Task: estimate the DFT-HSE06 result for a neutral Sn vacancy in rhombohedral SnGeSeTe (space group No. 160) (28 atoms/cell).
Answer: theoretical largest spacing between adjacent energy levels near the Fermi level 0.752 eV and theoretical HOMO-LUMO energy gap ΔEHL 0.032 eV

In the lab, CdGa2S4 (I-4) shows a = 5.577, c = 10.08 Å (thiogallate).
Task: estimate the DFT-PBEsol result for defect chalcopyrite cadmium thiogallate (space group No. 82).
Answer: lattice parameter a 5.520 angstrom and unit-cell parameter c 10.27 angstrom

Q: What does AM05 give for a neutral Cd antisite on the Li site (site 2 of 4) in rhombohedral In2CdPdLi4 (space group No. 160) (32-atom simulation cell, with respect to the elemental phases)?
A: The formation energy is 0.10 eV.

Task: estimate the r2SCAN+D4 result for a sheet of Tl2O (space group R-3m) (1 layer).
Answer: theoretical minimum direct energy gap 1.236 eV

Q: What does PET-OMat-S+D3(BJ) (machine-learned potential) give for In substituting for Sn in a sheet of Sn2ZrS6 (on 1 of 6 sublattice sites)?
A: The substitution energy is 0.53 eV.

Task: estimate the DFT-PBEsol result for the (010) face of orthorhombic disodium sulfide (Na2S) (space group No. 62) (film thickness 10.8 Å) (remark: doubtful: it includes the strain energy of another functional's geometry).
Answer: E_surf 0.45 J/m²

Task: estimate the DFT-PBEsol result for thortveitite-type magnesium pyroarsenate(110) surface (film thickness 15.3 Å).
Answer: ionization potential 7.61 eV

Q: What does r2SCAN+D3(BJ) give for trigonal Hf2SSe2Te (space group No. 156) (remark: doubtful)?
A: The density of states within about 0.4 eV of the Fermi energy is 0.117 states/eV per atom.

Task: estimate the HSE06@PBE result for a sheet of BiSbSe2I2 (space group Pmc21) (1 layer).
Answer: theoretical electronic band gap 2.13 eV

Task: estimate the DFT (LDA) result for a 2D slab of monoclinic chromium dibromide (CrBr2) (space group No. 12) (1 layer thick) (remark: not the ground state).
Answer: max. atomic spin moment ms 3.909 μ_B

Task: estimate the PET-OMat-S (machine-learned potential) result for tetragonal VTiO4 (space group No. 119).
Answer: second-order elastic constant C11 109.3 GPa, second-order elastic constant C12 329.2 GPa, second-order elastic constant C13 128.8 GPa, second-order elastic constant C33 189.1 GPa and second-order elastic constant C44 45.16 GPa

Task: estimate the DFT-PBE result for Al2In2P3As (space group Amm2) (remark: doubtful: it includes the strain energy of another functional's geometry).
Answer: excess enthalpy over a mechanical mixture of Amm2 In4P3As and Amm2 Al4P3As 15.16 meV/atom

Q: What does DFT-PBE give for the (010) surface of ScInN2 (space group C2/m) (6.5 Å film)?
A: The E_surf is 1.85 J/m².

Task: estimate the DFT-r2SCAN result for Si substituting for P in orthorhombic Ta2AsP (space group No. 44) (-1% equibiaxial strain parallel to (001), a {001} plane of the underlying tetragonal lattice, Si doping level 20%).
Answer: density of states within about 0.4 eV of the Fermi energy 0.229 states/eV per atom

Task: estimate the PET-MAD-S 1.6 (machine-learned potential) result for YSc2InN4 (space group I4/mmm).
Answer: volume 12.6 Å3/atom

Q: What does DFT (LDA) give for the (100) face of orthorhombic barium metatantalate (BaTa2O6) (space group No. 55) (film thickness 9.1 Å)?
A: The EA is 3.46 eV.

Task: estimate the DFT-PBE result for zinc-blende indium(III) nitride(110) surface (film thickness 10.6 Å).
Answer: ionization potential 5.21 eV

Task: estimate the DFT-r2SCAN result for a neutral Al vacancy in tetragonal Al2Mo (space group No. 123) ((001) biaxial strain ε = +0.75%, 48-atom cell, Mo-rich limit).
Answer: formation energy 3.46 eV

Q: What does DFT-PBEsol give for half-Heusler PtHfGe(110) surface (space group No. 216) (film thickness 10.8 Å)?
A: The E_surf is 2.18 J/m².

Task: estimate the DFT-PBEsol result for Sb substituting for W in a sheet of WSeTe (on 1 of 12 sublattice sites).
Answer: substitution energy 3.49 eV

Task: estimate the rev-vdW-DF2 result for orthorhombic PdSr2O3(001) surface (space group No. 71) (film thickness 19.1 Å).
Answer: E_surf 0.82 J/m²

Task: estimate the revPBE result for a 2D slab of Ge4TeSe3 (remark: doubtful).
Answer: average electron effective mass 0.25 m_e

Q: What does GW (G0W0 from PBE) give for BaSrHf2O6 (space group Cmmm)?
A: The theoretical electronic band gap is 5.12 eV.

Q: What does DFT-PBEsol give for Cu substituting for Co (next to 2 Co, 2 Fe, 2 Mn and 6 Ni) in orthorhombic Ni4Co2FeMn (space group No. 25) (dopant: Cu, 12.5%)?
A: The lattice parameter a is 3.501 angstrom, the cell length b is 3.484 angstrom, the unit-cell parameter c is 7.028 angstrom, the mean dopant–neighbour distance over the 12 closest atoms is 2.487 angstrom and the relative change in volume per atom is 0.405 %.

Task: estimate the DFT-PBE result for a neutral Ge vacancy in tetragonal WGeSi (space group No. 107) (27 atoms/cell).
Answer: density of states within about 0.4 eV of the Fermi energy 0.344 states/eV per atom

Q: What does DFT-PBE give for cubic Cu3Pt(111) surface (space group No. 221) (film thickness 4.3 Å)?
A: The workfunction is 5.08 eV.

Task: estimate the PBEsol+D3(BJ) result for rhombohedral GaInSe2 (space group No. 160) (remark: doubtful: it includes the strain energy of another functional's geometry).
Answer: formation energy per atom -0.44 eV/atom

As measured, FeP2 (Pnnm) has a formation enthalpy of -52.8 kcal/mol (298 K).
Q: What does PET-OMat-S (machine-learned potential) give for zuktamrurite (iron diphosphide)?
A: The formation energy per atom is -0.57 eV/atom.

As measured, Si3N4 (phase not stated) has a mean surface energy of 1.8 J/m² (clean powder).
Q: What does RPBE give for β-silicon nitride(0001) surface (film thickness 7.3 Å) (remark: doubtful: it includes the strain energy of another functional's geometry)?
A: The E_surf is 2.64 J/m².

Q: What does DFT-PBE give for Si4Sn3Ge (space group P-43m)?
A: The crystallographic density Dx is 4.261 g/cm3, the mean nearest-neighbour (NN) spacing is 2.529 angstrom, the lattice parameter a is 5.952 angstrom, the mean interatomic distance between tin and its 4 nearest neighbouring atoms is 2.612 angstrom and the mean interatomic distance between germanium and its 4 nearest neighbouring atoms is 2.479 angstrom.

Task: estimate the WC result for monoclinic Al2Ga2InAsP4 (space group No. 8) (remark: doubtful: it includes the strain energy of another functional's geometry).
Answer: formation energy per atom -0.41 eV/atom

Task: estimate the SevenNet-0 (machine-learned potential) result for a neutral H vacancy (4-fold site) in rhombohedral NbTiH4 (space group No. 166) (24-atom simulation cell, with respect to the elemental phases).
Answer: formation energy 0.30 eV